Calculated properties

With PBE0-D3(BJ), we obtain for the gas-phase reaction NbPhF4 → NbF4 + Ph a length of the Nb-C bond to the dissociating ligand before dissociation of 2.122 Å, a total Wiberg-Mayer bond order to the leaving ligand of 0.90, a relaxed force constant of the breaking bond of 224 N/m, a Bader charge of the leaving ligand in the reactant of -0.30 e and an electronic dissociation energy to unrelaxed fragments of 348 kJ mol⁻¹.
Calculations on the gas-phase reaction Nb(vinyl)Cl4 → NbCl4 + vinyl with PBE0-D3(BJ) yield a length of the Nb-C bond to the dissociating ligand before dissociation of 2.121 Å, a total Wiberg-Mayer bond order to the leaving ligand of 0.92, a relaxed force constant of the breaking bond of 195 N/m, a Bader charge of the leaving ligand in the reactant of -0.29 e and an electronic dissociation energy to unrelaxed fragments of 292 kJ mol⁻¹.